Cu3MnCr8Se16 (copper manganese chromium selenide) [R3m, No. 160] by r²SCAN -> states at the Fermi level per eV per atom of its element (Cu 3d) 0.39, states at the Fermi level per eV per atom of its element (Mn 3d) 0.16, states at the Fermi level per eV per atom of its element (Cr 3d) 0.22, states at the Fermi level per eV per atom of its element (Se 4p) 0.38
Ti2AgAl intermetallic [P4/mmm, No. 123] by r²SCAN -> states at the Fermi level per eV per atom of its element (Ti 3d) 0.92, states at the Fermi level per eV per atom of its element (Ag 4d) 0.072, states at the Fermi level per eV per atom of its element (Al 3p) 0.14
LiTbCu2P2 (lithium terbium copper phosphide) [P-3m1, No. 164] by r²SCAN -> states at the Fermi level per eV per atom of its element (Tb 5d) 0.12, states at the Fermi level per eV per atom of its element (Cu 3d) 0.027, states at the Fermi level per eV per atom of its element (P 3p) 0.061
SrCa2Cu9 intermetallic [R-3m, No. 166] by r²SCAN -> states at the Fermi level per eV per atom of its element (Sr 4d) 0.60, states at the Fermi level per eV per atom of its element (Ca 3d) 0.54, states at the Fermi level per eV per atom of its element (Cu 3d) 0.10
BaAg4In4 intermetallic [P4_2/nmc, No. 137] by r²SCAN -> states at the Fermi level per eV per atom of its element (Ba 5d) 0.66, states at the Fermi level per eV per atom of its element (Ag 4d) 0.053, states at the Fermi level per eV per atom of its element (In 5s) 0.090, states at the Fermi level per eV per atom of its element (In 5p) 0.50
Pt2CuZn [Fm-3m] by r²SCAN -> states at the Fermi level per eV per atom of its element (Pt 5d) 0.10, states at the Fermi level per eV per atom of its element (Cu 3d) 0.13, states at the Fermi level per eV per atom of its element (Zn 3d) 0.008
UBe13 intermetallic [Fm-3c, No. 226] by r²SCAN -> states at the Fermi level per eV per atom of its element (U 6d) 0.43, states at the Fermi level per eV per atom of its element (U 5f) 1.04
NbNi14Sn [P4/mmm] by r²SCAN -> states at the Fermi level per eV per atom of its element (Nb 4d) 0.54, states at the Fermi level per eV per atom of its element (Ni 3d) 0.87, states at the Fermi level per eV per atom of its element (Sn 5s) 0.028, states at the Fermi level per eV per atom of its element (Sn 5p) 0.29
ZrNiIn intermetallic [P-62m, No. 189] by r²SCAN -> states at the Fermi level per eV per atom of its element (Zr 4d) 0.47, states at the Fermi level per eV per atom of its element (Ni 3d) 0.28, states at the Fermi level per eV per atom of its element (In 5s) 0.011, states at the Fermi level per eV per atom of its element (In 5p) 0.11
Y11Au4Al9 [Cmmm] by r²SCAN -> states at the Fermi level per eV per atom of its element (Y 4d) 0.72, states at the Fermi level per eV per atom of its element (Au 5d) 0.081, states at the Fermi level per eV per atom of its element (Al 3p) 0.30
Sr3Cu2O7 (strontium copper oxide) [I4/mmm, No. 139] by r²SCAN -> states at the Fermi level per eV per atom of its element (Sr 4d) 0.025, states at the Fermi level per eV per atom of its element (Cu 3d) 0.23, states at the Fermi level per eV per atom of its element (O 2p) 0.54
Ti2NbV intermetallic [F-43m, No. 216] by r²SCAN -> states at the Fermi level per eV per atom of its element (Ti 3d) 0.79, states at the Fermi level per eV per atom of its element (Nb 4d) 0.57, states at the Fermi level per eV per atom of its element (V 3d) 0.61
La6Au5Sn intermetallic [Cmmm, No. 65] by r²SCAN -> states at the Fermi level per eV per atom of its element (La 5d) 0.97, states at the Fermi level per eV per atom of its element (La 4f) 0.11, states at the Fermi level per eV per atom of its element (Au 5d) 0.069, states at the Fermi level per eV per atom of its element (Sn 5s) 0.027, states at the Fermi level per eV per atom of its element (Sn 5p) 0.22
PbAcAg2F8 (lead actinium silver fluoride) [P-1, No. 2] by r²SCAN -> states at the Fermi level per eV per atom of its element (Ag 4d) 2.78, states at the Fermi level per eV per atom of its element (Pb 6s) 0.058, states at the Fermi level per eV per atom of its element (Pb 6p) 0.031, states at the Fermi level per eV per atom of its element (Ac 6d) 0.044, states at the Fermi level per eV per atom of its element (Ac 5f) 0.018, states at the Fermi level per eV per atom of its element (F 2p) 0.32
Y7RhS5 (yttrium rhodium sulfide) [Cmcm, No. 63] by r²SCAN -> states at the Fermi level per eV per atom of its element (Y 4d) 0.62, states at the Fermi level per eV per atom of its element (Rh 4d) 0.35, states at the Fermi level per eV per atom of its element (S 3p) 0.066
MgPd4In intermetallic [Cmmm, No. 65] by r²SCAN -> states at the Fermi level per eV per atom of its element (Pd 4d) 0.25, states at the Fermi level per eV per atom of its element (In 5s) 0.088, states at the Fermi level per eV per atom of its element (In 5p) 0.45